DFT results

cyclo[C(CH2CH3)CH2CH2CH2CH2] adsorbed on Rh(111) by r2SCAN+rVV10//rev-vdW-DF2 (remark: the same calculation in rev-vdW-DF2 missed its lab check; the slab's lower magnetic state isn't used) → formation energy (against CH4(g) and H2(g)) 4.86 eV
CCHCHC(C)C adsorbed on Ru(0001) by r2SCAN+rVV10//rev-vdW-DF2 (remark: the same calculation in rev-vdW-DF2 missed its lab check) → formation energy (against CH4(g) and H2(g)) 7.13 eV